First-principles data

Task: estimate the DD-r²SCAN result for Re on C's site in C in Fd-3m (net spin 1 μB at charge 0 and 0 μB at charge -1).
Answer: configuration-coordinate difference ΔQ between the q = 0 and q = -1 equilibrium geometries 0.18 amu^½ Å and maximum atomic displacement between charge states 0 and -1 0.01 Å

Task: estimate the HISS result for a defect pair of a substitutional Pt dopant and F at an interstitial site in c-Si (spin-polarized, total moment 0 μB at charge state +1 and 1 μB at charge state 0, not the lowest-energy structure but a metastable one at charge state 0) (remark: it has rearranged away from the named sites).
Answer: configuration-coordinate difference ΔQ between the q = +1 and q = 0 equilibrium geometries 1.86 amu^½ Å and maximum atomic displacement between charge states +1 and 0 0.10 Å